Computed values

boundary diffusion of Mn in fcc Cu along the Σ11 (332)[1-10] symmetric tilt boundary by RPBE (remark: the same calculation in r2SCAN missed its lab check) → E_m of the substitutional Mn–Cu vacancy pair along [1-10] 0.79 eV, E_m of the substitutional Mn–Cu vacancy pair along [11-3] 1.24 eV, migration energy of the Mn interstitial or interstitialcy along [1-10] 0.80 eV